Crystal & Symmetry & Case & Theory & Remark & Highest Γ-point phonon frequency [cm⁻¹] \\
\hline
CuSbTe & C2/c & - & r2SCAN & without LO-TO splitting & 207 \\
monoclinic K$_{2}$Na$_{2}$ZrSe$_{4}$ & C2/m, no. 12 & - & PBEsol & without LO-TO splitting & 244 \\
orthorhombic GaAl$_{3}$PAs$_{3}$ & Amm2, no. 38 & biaxially strained by -1.5% in the (001) plane & r2SCAN & without LO-TO splitting & 418 \\
tetragonal B$_{2}$PSb & I-42d, no. 122 & - & PBEsol & without LO-TO splitting & 760 \\
tetragonal MgZn$_{2}$WAs$_{4}$ & I-42m, no. 121 & - & PET-OMat-S (machine-learned potential) & without LO-TO splitting & 260 \\
rhombohedral LaLiSTe & R-3m, no. 166 & - & SevenNet-0 (machine-learned potential) & without LO-TO splitting & 276 \\
tetragonal Cu$_{2}$HgSnS$_{4}$ & I-42m, no. 121 & -1.6% strain applied along the [100] axis & PBEsol & without LO-TO splitting & 338 \\
monoclinic Ag$_{3}$In$_{2}$I$_{5}$ & C2/m, no. 12 & - & PBEsol & without LO-TO splitting & 152 \\
CsSnSbBr6 & P312 & - & r2SCAN & without LO-TO splitting & 169 \\
tetragonal Al$_{4}$PSb$_{3}$ & I-42m, no. 121 & - & PBEsol & without LO-TO splitting & 388 \\
MgZn3Te4 & P-4m2 & - & r2SCAN & without LO-TO splitting & 293 \\
rhombohedral Ca$_{2}$LaTaSe$_{6}$ & R-3, no. 148 & - & PET-OMat-S (machine-learned potential) & without LO-TO splitting & 229 \\